First-principles data

Crystal  Theory  Remark  Static dielectric constant
amorphous Si64Al31Ca5 oxynitride with 12% N  DFT (r2SCAN)  a learned potential made the glass  6.68
a-In0.64Ga0.18Ge0.18O1.59  DFT (r2SCAN)  a learned potential made the glass  13.8
a-Ga0.3Ge0.25Te0.12Se0.33  DFT (r2SCAN)  a learned potential made the glass  17.2
a-Hf0.44Al0.34Ta0.22O1.94  DFT (r2SCAN)  a learned potential made the glass  14.7
a-Ta0.58Ba0.34Al0.08O1.91  DFT (r2SCAN)  a learned potential made the glass  14.6
a-Hf0.74Y0.15Si0.11O1.925  DFT (r2SCAN)  a learned potential made the glass  16.9
a-Si0.47La0.39Al0.14O1.735  DFT (r2SCAN)  a learned potential made the glass  11.9
amorphous Ge28Ga23Te27Se22  DFT (r2SCAN)  a learned potential made the glass  18.3
a-Si0.79Ca0.21O1.79  DFT (r2SCAN)  a learned potential made the glass  5.72
a-Si0.56Ba0.31Al0.13O1.625  DFT (r2SCAN)  a learned potential made the glass  8.39
a-SiBOxNy (Si:B = 68:32, O:N = 41:59)  DFT (r2SCAN)  a learned potential made the glass  5.83
amorphous Al50Si34B16 oxide  DFT (r2SCAN)  a learned potential made the glass  6.07